{"formula": "the reaction SiCl2* → SiCl* + Cl* on Si-terminated HfSi(210) (axes b < c < a)", "xc": "RPBE//rev-vdW-DF2", "activation energy from the adsorbed reactant [eV]": 0.11, "transition-state level on the energy profile, with the gas-phase reactant as zero [eV]": -1.57}
{"formula": "amorphous In-Zn oxide (In:Zn = 1:2)", "case": "O atom (bonded to 4 Zn; 3.05 Å from the defect) at an O vacancy (charge +2; the missing O was bonded to 2 In and 2 Zn; nearest metals Zn at 2.2 Å, In at 2.5 Å, Zn at 2.6 Å, In at 2.6 Å and Zn at 3.3 Å)", "xc": "LAK on r²SCAN geometries", "remark": "such values missed their lab check; a learned potential made the glass", "electric quadrupole coupling constant C_Q of the O-17 nucleus [MHz]": -3.07}
{"formula": "splitting of surface-bound AlH(CH3)2 into surface-bound Al(CH3)2 and H on the Al/Ni-terminated (110) face of NiAl already carrying 7.5 adsorbed chlorine atoms per square nanometer", "case": "0.94 nm² surface supercell", "xc": "harmonic transition-state theory on RPBE//rev-vdW-DF2", "remark": "the layer rearranges into a higher form than its reference, and a lower one may exist; the saddle has no imaginary mode on a rigid slab; the saddle is mainly another motion than the bond's breaking", "decadic logarithm of the forward rate coefficient in s⁻¹ at 200 °C": 11.4, "decadic logarithm of the forward rate coefficient in s⁻¹ at 300 °C": 11.7, "decadic logarithm of the forward rate coefficient in s⁻¹ at 400 °C": 11.8, "log10 kb (s⁻¹ per site, unit coverages) at 300 °C": 9.6}
{"formula": "monoclinic zirconia", "case": "technetium at the zirconium position, spin-polarized, total moment 1 μB at charge state -2 and 2 μB at charge state -3", "xc": "HISS", "remark": "the spin is unsure; a lower electronic state was found; one charge is never the lowest (negative U); one vibration describes it poorly; such values missed their lab check", "electron–phonon coupling strength (Huang–Rhys factor) in charge state -2, from the geometry of charge state -3": 75, "effective phonon energy ħΩ in charge state -2, along the -2/-3 configuration coordinate [meV]": 26, "electron–phonon coupling strength (Huang–Rhys factor) in charge state -3, from the geometry of charge state -2": 53, "effective phonon energy ħΩ in charge state -3, along the -2/-3 configuration coordinate [meV]": 26}
{"formula": "reaction Rh(cyclo[CH2CHCHCHCHCH])(EtCp)* → Rh(EtCp)* + cyclo[CH2CHCHCHCHCH]* on Rh(111)", "xc": "harmonic transition-state theory on rev-vdW-DF2", "remark": "this method missed its lab check on barriers; an adsorbate's ring lies on the surface, and has nearly left its metal; an earlier saddle may be higher", "decadic logarithm of the forward rate coefficient in s⁻¹ at 200 °C": 6.2, "decadic logarithm of the forward rate coefficient in s⁻¹ at 300 °C": 7.4, "decadic logarithm of the forward rate coefficient in s⁻¹ at 400 °C": 8.2}
{"formula": "bare, unpassivated (110) InP", "case": "I atom (in H2ISi; bonded to Si, and to In of the surface) of reacted SiH2I2 (split into H2ISi (on In and P) and I (on In)), areal coverage of 0.68 per square nanometer", "xc": "PBEsol ΔSCF on r²SCAN+rVV10 geometries", "remark": "its lab check passed, but had no case like this; other products may be lower", "I 3d5/2 binding energy (referenced to the vacuum level of the adsorbate-free surface, calibrated to one measured line) [eV]": 625.44}
{"formula": "SiH2I2 on Si-terminated Mo3Si(110) with 5.9 I atoms per nm² preadsorbed", "case": "1.35 nm² surface supercell", "xc": "rev-vdW-DF2", "net Bader charge of the adsorbate [e]": 0.01, "work function change upon adsorption, ΔΦ [eV]": -0.04, "harmonic ν_max of the adsorbate [cm-1]": 2192}
{"formula": "amorphous gallium-zinc oxide (1:1 Ga:Zn)", "case": "Ga atom (bonded to 4 O; 3.58 Å from the defect) at an O vacancy (charge 0; the missing O was bonded to 2 Ga and 1 Zn; nearest metals Ga at 1.5 Å, Ga at 1.7 Å, Ga at 3.5 Å, Ga at 3.6 Å and Zn at 3.6 Å)", "xc": "LAK on r²SCAN geometries", "remark": "such values missed their lab check; a learned potential made the glass; includes a lasting rearrangement of the glass", "⁷¹Ga quadrupolar coupling constant C_Q [MHz]": 9.5}
{"formula": "Cu replacing Ni at the coincidence-site interface joining the (110) face of NiAl to a graphene bilayer", "case": "solute on the Ni site of highest compression, interfacial coverage 1 atom / 1.04 nm², surface cells matched 9:20, rotation 30°, graphene strained 0.8% and -1.2%", "xc": "r²SCAN+rVV10", "remark": "not checked against measurements; an idealized interface, with no sites tried inside the graphene", "solute binding energy relative to a substitutional site in bulk NiAl, negative if bound [eV]": -0.07}
{"formula": "a free-standing (100) film of 6 cation layers cut from polar orthorhombic (Pca21) HfO2", "case": "polar axis c, 1×2 cell, bare, doped with 1 Al for Hf and 1 F for O per 51 Å² cell, dopants in the outermost cation layer", "xc": "PBEsol on r²SCAN+rVV10 geometries", "remark": "the same calculation in r2SCAN+rVV10 missed its lab check; the doped film is only metastable with the dopants in the middle; includes a rearrangement of a face with the dopants in the middle", "Al segregation energy with respect to the middle of the slab (negative values favor segregation) [eV per Al]": -1.407}
{"formula": "h-boron nitride", "sg": "P63/mmc", "case": "carbon at the boron position, spin-polarized, total moment 0 μB at charge state +1 and 1 μB at charge state 0", "xc": "HSE", "remark": "such values missed their lab check", "energy released on relaxing charge state +1 from the equilibrium geometry of charge state 0 to its own [eV]": 0.58, "electron–phonon coupling strength (Huang–Rhys factor) in charge state +1, from the geometry of charge state 0": 5.1, "effective phonon energy ħΩ in charge state +1, along the +1/0 configuration coordinate [meV]": 104, "energy released on relaxing charge state 0 from the equilibrium geometry of charge state +1 to its own [eV]": 0.43, "electron–phonon coupling strength (Huang–Rhys factor) in charge state 0, from the geometry of charge state +1": 4.2, "effective phonon energy ħΩ in charge state 0, along the +1/0 configuration coordinate [meV]": 88}
{"formula": "product complex of the gas-phase ligand exchange Cu(acac)2 + SiH2I2 → Cu(acac)I + SiH2IOC(CH3)(CHC(CH3)(O))", "case": "doublet; acac: acetylacetonate", "xc": "ωB97X-D3(BJ)", "Si-O internuclear distance for the bond formed in going from reactants to products [Å]": 1.72, "Mayer bond order of the Si–O bond formed in the reaction": 1.60}
{"formula": "oxidation by aqueous H2O2 plus NH3 of the Si-Si back bond of Si(OH)-Si at a corner of an H-capped Si10 cluster ((111) model)", "case": "3 more explicit waters, c(etchant) = 1 mol/L, etchant preassembled, oxidation in multiple steps", "xc": "r²SCAN-D4/SMD//B3LYP-D4", "remark": "this method missed its lab check; rough, as its top isn't a saddle", "Gibbs energy of activation at 25 °C taken as the largest increase from the reactants or any preceding minimum [kJ/mol]": 67.8, "log10 of the per-bond transition state theory rate in s⁻¹ at 25 °C with 1 M preformed etchant complex": 0.9}
{"formula": "monoclinic HfO2", "sg": "P21/c", "case": "C on O's site next to Sc on Hf's site, charge 0, spin 1/2, on the O site with 3 Hf at a mean 2.08 Å, about C1 symmetry, nucleus: C with 1 O at 1.39 Å, 2 Hf at 2.25 to 2.49 Å and 1 Sc at 2.29 Å, part of the defect and with the most spin", "xc": "r²SCAN on HSE06 geometries", "remark": "in a test radical the isotropic part was over 25% off the all-electron value", "A_iso(¹³C) [MHz]": 124, "dipolar part of the ¹³C hyperfine interaction, (A∥ − A_iso)/2 [MHz]": 62.4}
{"formula": "alpha-quartz silica", "case": "phosphorus at the silicon position next to a native oxygen interstitial, net magnetization 0 μB (q = +1), 1 μB (q = 0), metastable geometry for q = 0", "xc": "HSE", "ΔQ (+1/0) [amu^½ Å]": 5.83, "largest single-atom relaxation between charge states +1 and 0 [Å]": 0.74}
{"formula": "MgZnO2 (Pmc21) with Ta replacing 6.25% of the Mg atoms, i.e. 1.3×10²¹ Ta atoms per cm³", "case": "ordered alloy, periodic array of neutral dopants, at the undoped r2SCAN lattice, site symmetry 1, no spin-orbit coupling", "xc": "LAK on r²SCAN geometries", "remark": "the same calculation in HSE06 missed its lab check; another form is close in energy, and other methods may prefer it", "optical effective mass along a of the undoped host in the rigid-band approximation at the same electron concentration [m0]": 0.496, "rigid-band electron optical mass along [010] of the dopant-free host at the same carrier concentration [m0]": 0.514, "m_opt,∥c (undoped host, RBA, matched electron concentration) [m0]": 0.505}
{"formula": "electron-induced ion-pair dissociation of gaseous LaCl3(CO) into CO⁺ and LaCl3⁻", "xc": "r²SCAN-D4//ωB97X-D3(BJ)", "remark": "not checked against measurements", "thermodynamic energy threshold E_thr at 0 K [eV]": 12.83}
{"formula": "wurtzite gallium nitride", "sg": "P63mc", "case": "lithium at the gallium position next to a lithium interstitial, charge +1, spin 1, about Cs symmetry, nucleus: Ga with 4 N at 1.93 to 1.94 Å, 1.94 Å from the atom with the most spin", "xc": "DD-PBE0 on HSE06 geometries", "remark": "the isotropic part lacks core polarization", "Fermi contact term for ⁶⁹Ga [MHz]": -44.1, "b(⁶⁹Ga) (axial hf term, A∥ = a + 2b) [MHz]": 0.81}
{"formula": "bixbyite yttrium oxide", "case": "missing yttrium atom, Y sublattice position coordinated by 6 O atoms, mean separation 2.28 Å, total spin magnetization 0 μB (charge state -1), 1 μB (charge state -2), metastable state of the -2 defect", "xc": "r²SCAN", "remark": "one charge is never the lowest (negative U); one vibration describes it poorly; from an extrapolated curve; such values missed their lab check", "electron–phonon coupling strength (Huang–Rhys factor) in charge state -1, from the geometry of charge state -2": 11, "electron–phonon coupling strength (Huang–Rhys factor) in charge state -2, from the geometry of charge state -1": 110}
{"formula": "hydroxylated bixbyite In2O3(111) surface with 3.4 bridging OH groups per nm²", "case": "surface O atom (bonded to 2 H and In; donating 2 H bonds to O; 0.7 Å above the adsorbate-free surface's top heavy atom) beside reacted hexafluoroacetylacetone (enol) (split into C5HF6O2 (on In) and H (on O)), areal coverage of 0.56 per square nanometer", "xc": "r²SCAN+rVV10", "remark": "other products may be lower", "shortest O–H bond [Å]": 0.97, "maximum bond distance r_max(O–H) [Å]": 0.99, "O-In bond distance [Å]": 2.29, "shortest H···acceptor distance for H-bonds donated to O [Å]": 1.75}
{"formula": "zinc-blende cadmium telluride", "sg": "F-43m", "case": "bromine at the tellurium position, Δμi = 0 for all elements, relative to the elemental phases", "xc": "r²SCAN+rVV10 with HSE06 band edges", "remark": "not checked against measurements", "energy of defect formation with the Fermi level at the gap centre [eV]": -0.31, "favoured charge state with the Fermi energy at the middle of the band gap [e]": 1}
{"formula": "copper", "sg": "Fm-3m", "case": "randomly distributed Pd_Cu substitutional defects, N_defects/N_sites = 25.0/100, static ions, directional average", "xc": "LDA + Kubo-Greenwood on PBEsol geometries", "residual resistivity ρ0 [micro-ohm cm]": 13.2, "residual electrical resistivity normalized by defect concentration [μΩ cm per % of sites]": 0.53}
{"formula": "gaseous GeMe2(OMe)2", "case": "name: dimethoxydimethylgermane", "xc": "G0W0@ωB97X-D3(BJ)//ωB97X-D3(BJ)", "remark": "not checked against measurements", "ionisation energy of occupied level 13, counted from the highest, degenerate levels grouped [eV]": 21.9, "ionisation energy of occupied level 14, counted from the highest, degenerate levels grouped [eV]": 22.5, "ionisation energy of occupied level 15, counted from the highest, degenerate levels grouped [eV]": 23.2, "ionisation energy of occupied level 16, counted from the highest, degenerate levels grouped [eV]": 29.9, "ionisation energy of occupied level 17, counted from the highest, degenerate levels grouped [eV]": 30.6}
{"formula": "gaseous S(OiPr)2", "case": "name: diisopropoxosulfur", "xc": "ωB97X-D3(BJ)", "zero point energy (ZPE) [eV]": 5.431}
{"formula": "cubic boron arsenide", "case": "lead at the boron position", "xc": "r²SCAN", "number of singly occupied orbitals in the +1 charge state": 0.0, "number of singly occupied orbitals in the 0 charge state": 1, "Pb local moment for q = 0 (PAW sphere) [Bohr magnetons]": 0.04}
{"formula": "zirconium carbide", "sg": "Fm-3m", "case": "under uniaxial tension along [111], all other stress components relaxed", "xc": "r²SCAN", "true stress at 15% tensile strain [GPa]": 53.5}
{"formula": "Si3H8* dissociation to SiH3SiHSiH3* and H* on the Co/Si-terminated CoSi(100) surface with 13.7 preadsorbed Si atoms per nm²", "case": "1.17 nm² surface supercell", "xc": "harmonic transition-state theory on RPBE//rev-vdW-DF2", "remark": "the reactant is unbound in this method, so this means little", "decadic logarithm of the forward rate coefficient in s⁻¹ at 200 °C": 7.0, "decadic logarithm of the forward rate coefficient in s⁻¹ at 300 °C": 7.9, "decadic logarithm of the forward rate coefficient in s⁻¹ at 400 °C": 8.6}
{"formula": "hydroxylated α-Al2O3(0001) with a bridging OH density of 15.3 nm⁻²", "case": "band of the bend of OH bonded to two Al (the 4th highest in wavenumber of 4 such; one mode per cell) at the reacting site before the step Ru(chd)(CO)3 → Ru(chd)(CO)2* + CO (chd = 1,3-cyclohexadiene), 1.4 nm² supercell", "xc": "r²SCAN+rVV10", "remark": "such values missed their lab check in r2SCAN+rVV10; less sure, as it couples to atoms that were held", "harm. freq. [cm-1]": 764, "harmonic vibrational frequency upon H-to-D isotopic substitution [cm-1]": 610}
{"formula": "amorphous indium-zinc oxide (5:1 In:Zn)", "case": "O atom (bonded to 3 In; 3.38 Å from the defect) at an O vacancy (charge +2; the missing O was bonded to 2 In and 2 Zn; nearest metals Zn at 2.3 Å, In at 2.4 Å, In at 2.4 Å, Zn at 2.7 Å and In at 3.8 Å)", "xc": "r²SCAN", "remark": "not checked against measurements; a learned potential made the glass; without the cell's charged background, about 0.2 eV higher per unit of positive charge; with the core hole its sign may differ", "initial-state O 1s core-level shift (CLS) from the mean O binding energy in the defect-free film [eV]": -0.23, "initial-state O 1s core-level shift (CLS) from the same atom's binding energy in the pristine structure [eV]": 0.18}
{"formula": "amorphous Ga2O3", "case": "O atom (bonded to 3 Ga at 1.85 to 1.91 Å), defect-free, quenched sample 5", "xc": "r²SCAN", "remark": "such values missed their lab check; a learned potential made the glass", "electric quadrupole coupling constant C_Q of the O-17 nucleus [MHz]": 5.13, "asymmetry ηQ of the quadrupole coupling tensor": 0.43}
{"formula": "amorphous gallium-zinc oxide (2:1 Ga:Zn)", "case": "Zn atom (bonded to 4 O at 1.92 to 1.96 Å), no defects, quench #5", "xc": "HSE06 on r²SCAN geometries", "remark": "such values missed their lab check; a learned potential made the glass", "zinc-67 quadrupolar coupling C_Q [MHz]": -6.7}
{"formula": "uncovered (0001) face of ruthenium", "case": "band of the bend of CH bonded to two C (mixed with the bend of CH bonded to two C and Ru; one mode per cell) at the reacting site before the step C5H5* + H* → CpH (earlier: CpH dissociates at a bond to H), 1.0 nm² supercell", "xc": "r²SCAN+rVV10", "remark": "such values missed their lab check in r2SCAN+rVV10", "harm. freq. [cm-1]": 893}